Y3Pd2Cd4 in C2/m, No. 12 by r²SCAN -> formation enthalpy -0.6 eV/atom
Ir4ZnGa3 in P4/mmm by HSE -> calculated electronic band gap 0.0 eV
Sc3Li4 in I4/mmm, No. 139 by r²SCAN -> density of states within about 0.2 eV of the Fermi energy 1.002 states/eV per atom, modulus of rigidity (Hill average) 17.10 GPa, aggregate Young's modulus Y (VRH) 42.78 GPa, C11 50.96 GPa, C12 19.86 GPa, C13 20.20 GPa
Li3GdSb2 in P-3m1, on the lattice of Li3AcSb2 by HSE -> total magnetic moment per atom 1.2 μB/atom
Y3Ni3Mg2N2 in R-3m, No. 166 by GGA-PBEsol -> lowest optical phonon frequency at Γ (imaginary shown as negative) -30.86 1/cm
La2PdPtIn2N2 in P21/m, No. 11 by PET-OMat-S (machine-learned potential) -> bulk modulus B0 76 GPa
K5H4Br in R-3m by HSE -> calculated electronic band gap 4.6 eV
In4Ga3AlSb8 in P-4m2, No. 115 by HSE (remark: doubtful) -> extinction coefficient k at 589 nm 0.888, RI at 193 nm 0.791